Within LDA, a neutral Mo vacancy (VMo) in tetragonal Cr₅Mo₄ in I4/mmm (27 atoms per supercell) is found to have a DOS near EF (about ±0.4 eV) of 0.850 states/eV per atom. Zn-site Cd (CdZn) (12-fold site) in monoclinic Cu₂Sc₂Zn₃ in C2/m (1 in every 12 substituted) was studied in r2SCAN+rVV10, where its DOS near EF (about ±0.4 eV) equals 0.559 states/eV per atom. Within LDA, BaTiPt in P4/nmm is found to have a DOS near EF (about ±0.4 eV) of 1.111 states/eV per atom. Within r2SCAN+SOC, a neutral B interstitial (Bᵢ) in tetragonal PtSi₂Ti₂ in P4/mbm (30 atoms per supercell) is found to have a DOS near EF (about ±0.4 eV) of 0.496 states/eV per atom.